Calculated properties

PBEsol on r2SCAN+rVV10 geometries gives a Wulff-shaped particle of non-polar orthorhombic (Pbcn) HfO2 (with water at a chemical potential of -1.0 eV from a free molecule's energy at 0 K, from bulk and surface energies alone) (remark: the same calculation in r2SCAN+rVV10 missed its lab check; rough under about 2 nm) an equivalent sphere diameter below which it is more stable than the monoclinic (P21/c) phase (at that phase's density) of 0.69 nm.